Calculated properties

Al(CH3)3(a) → Al(CH3)2(a) + CH3(a) on aluminum-precovered molybdenum (321) at 5.4 Al nm⁻², slab cell with a surface area of 1.11 nm²; optB88-vdW//rev-vdW-DF2 (remark: the same calculation in rev-vdW-DF2 missed its lab check on clean surfaces' barriers; the barrier may be too low, as DFT didn't follow the whole path); ETS − E(gas-phase reactant): -1.48 eV
reaction Ru(CH3)Cp(CO)2* → Ru(CH3)Cp(CO)* + CO* on Ru(0001) precovered with 10.1 O per nm², slab cell with a surface area of 1.59 nm²; RPBE//rev-vdW-DF2; ETS − E(gas-phase reactant): 1.66 eV; difference in gas-referenced transition-state energy between the covered and clean surfaces (covered − clean): 2.10 eV
HCOOH* decomposition to HCOO* + H* over Rh(211) in the presence of coadsorbed ethylcyclopentadienyl (EtCp) at 1.7 nm⁻², slab cell with a surface area of 1.78 nm²; RPBE//rev-vdW-DF2 (remark: any barrier to entering the layer is left out); ETS − E(gas-phase reactant): 0.08 eV